First-principles data

As2RaRu2 (I4/mmm) | r2SCAN | volume: 22 Å³/atom